{"compound": "CsRbY2Cd2N4", "space_group": "P222", "method": "optB88-vdW", "average electron effective mass [m_0]": 0.29}
{"compound": "YCl3", "space_group": "C2/m", "system": "2D sheet, 2 layers", "method": "LDA", "remark": "doubtful", "average electron effective mass [m_0]": 1.58}
{"compound": "2H-WTe2", "system": "2D sheet, 3 layers", "method": "LDA", "average electron effective mass [m_0]": 0.45}
{"compound": "Sn3GeSi4C8", "space_group": "R3m", "method": "PBEsol", "average electron effective mass [m_0]": 0.32}
{"compound": "Mg5CdPb6O12", "space_group": "I4mm", "method": "PBE", "average electron effective mass [m_0]": 0.35}
{"compound": "Cs3KAg4Ti2Te8", "space_group": "Amm2", "method": "r²SCAN", "average electron effective mass [m_0]": 1.03}
{"compound": "Sb2S3", "space_group": "R-3m", "system": "2D sheet, 1 layer", "method": "r²SCAN+D3(BJ)", "average electron effective mass [m_0]": 0.17}
{"compound": "Li4TaNb3O12", "space_group": "R3", "method": "optB88-vdW", "remark": "doubtful", "average electron effective mass [m_0]": 1.29}
{"compound": "MgCd3O4", "space_group": "Cmc21", "method": "PBEsol", "average electron effective mass [m_0]": 0.12}
{"compound": "Sb2SSeTe", "space_group": "R3m", "method": "PBE+D3(BJ)", "average electron effective mass [m_0]": 0.12}
{"compound": "Zn3TeN4", "space_group": "Pmn21", "method": "PBEsol", "average electron effective mass [m_0]": 0.07}
{"compound": "WMoSe3Te", "space_group": "Pmn21", "method": "PBE+D3(BJ)", "remark": "doubtful", "average electron effective mass [m_0]": 0.47}